DFT results

Within transition-state theory on optB88-vdW//r²SCAN+rVV10 (no better than guessing on published processes), the initial uptake of tricarbonyl(1,3-cyclohexadiene)ruthenium after the inhibitor butanal (100 Pa; a layer with a one-molecule gap in each cell wherever it stays) on adsorbate-free TiN(100) versus a-Si3N4 with coverages of 4.3 NH2 nm⁻² and 4.3 NH nm⁻² (precursor at 10 Pa) (remark: r2SCAN+rVV10 missed its lab check on sticking probabilities; first steps on ideal surfaces, not a film's selectivity; one patch of a glass that a learned potential made; the limits are for a further step that takes 1 s or no time; the slab has a lower form; this approach missed its lab check on selectivity; uptake on TiN(100) is rough) is found to have a lower limit of log10 of the uptake rate on TiN(100) over that on Si3N4 at 150 °C of -9.1, a lower limit of log10 of the uptake rate on TiN(100) over that on Si3N4 at 250 °C of -7.6, an upper-bound log10 uptake-rate ratio TiN(100)/Si3N4 at 150 °C of -7.4 and an upper-bound log10 uptake-rate ratio TiN(100)/Si3N4 at 250 °C of -6.4.